First-principles data

AgMnTiS4 (Imma) (+3% biaxial strain in the (001) plane) was studied in PBEsol, where its electronic density of states near the Fermi level (within about 0.4 eV) equals 0.482 states/eV per atom, its maximum site-projected spin moment equals 3.095 μ_B, its E_strain equals 7.553 meV atom⁻¹ and its average in-plane stress (tensile positive) equals 2.188 GPa.
Within PBEsol, BaVAs2O8 (C2/m) (+1% (001) biaxial strain) is found to have an electronic density of states near the Fermi level (within about 0.4 eV) of 0.223 states/eV per atom, a spin polarization around the Fermi energy of 95.76 %, a maximum site-projected spin moment of 0.746 μ_B, an E_strain of 1.161 meV atom⁻¹ and an average in-plane stress (tensile positive) of 1.446 GPa.
YTiNi (Pnma) was studied in PBEsol, where its electronic density of states near the Fermi level (within about 0.4 eV) equals 1.049 states/eV per atom, its VRH shear modulus G equals 24.83 GPa, its Hill Young's modulus E_H equals 68.49 GPa, its Voigt-Reuss-Hill Poisson ratio ν_VRH equals 0.379, its longitudinal sound speed in the polycrystalline material equals 4.658 km s⁻¹ and its polycrystalline shear wave velocity equals 2.056 km s⁻¹.
Within SOGGA, Rh4CuZnGa2 (P4/mmm) (P4/mmm-ordered, unlike-pair fraction 33%) is found to have an electronic density of states near the Fermi level (within about 0.4 eV) of 0.683 states/eV per atom.
Within LDA, Zr3Pd3Al2Ga (Amm2) (Amm2-ordered, unlike-pair fraction 50%) is found to have an electronic density of states near the Fermi level (within about 0.4 eV) of 0.532 states/eV per atom.
4Hc-TaSe2 (P63mc) was studied in LDA, where its electronic density of states near the Fermi level (within about 0.4 eV) equals 0.682 states/eV per atom.
Within HSE06+D3(BJ), GeSn3S6Te2 (P3m1) is found to have an electronic density of states near the Fermi level (within about 0.4 eV) of 0.170 states/eV per atom.
LaFeSnN (P4/nmm) (spins alternating (110) planes) was studied in r2SCAN, where its electronic density of states near the Fermi level (within about 0.4 eV) equals 0.496 states/eV per atom, its maximum site-projected spin moment equals 2.686 μ_B and its energy difference E − E(FM start) equals 242.2 meV per Fe atom.
Within GFN1-xTB (tight binding), InB5P3As3 (Cm) (strained +4.5% in shear between [100] and [010]) (remark: doubtful: it relaxed to a cell whose proportions differ from the given one's by over 8%) is found to have an electronic density of states near the Fermi level (within about 0.4 eV) of 0.221 states/eV per atom, an E_strain of 5.952 meV atom⁻¹ and a τ_shear of 2.868 GPa.
Within LDA, CrPt (P4/mmm) is found to have an electronic density of states near the Fermi level (within about 0.4 eV) of 1.032 states/eV per atom and a maximum site-projected spin moment of 1.570 μ_B. In the lab, CrPt (CuAuI type, P4/mmm) shows an ordered moment of 2.24 μB (for Cr, 300 K, atomically ordered).
V2Ti2S5Se3 (Pm) was studied in rev-vdW-DF2, where its electronic density of states near the Fermi level (within about 0.4 eV) equals 0.574 states/eV per atom, its spin polarization around the Fermi energy equals 22.36 % and its maximum site-projected spin moment equals 0.716 μ_B.
Within HISS, Hf9Ni11 (I4/m) is found to have an electronic density of states near the Fermi level (within about 0.4 eV) of 0.392 states/eV per atom.
TaVB4 (Pmma) was studied in HSE06, where its electronic density of states near the Fermi level (within about 0.4 eV) equals 0.291 states/eV per atom, its VRH shear modulus G equals 243.5 GPa, its Hill Young's modulus E_H equals 581.0 GPa, its Voigt-Reuss-Hill Poisson ratio ν_VRH equals 0.193, its longitudinal sound speed in the polycrystalline material equals 8.411 km s⁻¹ and its polycrystalline shear wave velocity equals 5.187 km s⁻¹.
Ag3TeSe4 (Cmmm) was studied in PBEsol (remark: doubtful), where its electronic density of states near the Fermi level (within about 0.4 eV) equals 0.430 states/eV per atom.
Within PBEsol, NbW2Al (P4/mmm) (P4/mmm-ordered, unlike-pair fraction 33%) is found to have an electronic density of states near the Fermi level (within about 0.4 eV) of 0.732 states/eV per atom and an energy relative to the ordered I4/mmm structure of -66.33 meV atom⁻¹.
Within r2SCAN-L, CrGeAl2 (I4/mmm) is found to have an electronic density of states near the Fermi level (within about 0.4 eV) of 0.487 states/eV per atom and a maximum site-projected spin moment of 2.417 μ_B.